DFT results

Sc2OsAg2 (space group I4/mmm, no. 139) / DFT (PBEsol) / volume 17.2 Å3/atom
NaBiTeS (space group R3m, no. 160) / vdW-DF3-opt2 / ρ 5.85 g/cm^3 / E_hull (compound itself excluded from the hull) 17 meV atom⁻¹
CaMgGa (space group P-62m, no. 189) / r2SCAN meta-GGA / width of the photon-energy interval showing hyperbolic behaviour 0.11 eV / C* 3 / L* 83 / a* (CIE 1976 L*a*b*) 3 / b* 0.00 / lowest plasma energy Ep over electric-field directions 2.85 eV
rhombohedral GaF3, temperature: 300 / Boltzmann equation in PET-MAD, on a structure that the potential relaxed and DFT didn't / average lattice thermal conductivity at room temperature from the Boltzmann transport equation with a machine-learned potential 10.88 W/m·K / lattice thermal conductivity (LTC) along the highest-LTC direction, MLFF-based BTE, 300 K 14.35 W/m·K / κL along the lowest-κ direction at room temperature (MLIP, BTE) 9.14 W/m·K / ratio of largest to smallest principal lattice thermal conductivity at room temperature from the phonon Boltzmann equation with a machine-learnt potential 1.57 / Tr(κL)/3 of the isotope-pure crystal at room temperature from the phonon Boltzmann equation with an ML interatomic potential 10.91 W/m·K / mean frequency-normalised phonon linewidth at room temperature from MLIP-based Boltzmann transport 2.0 %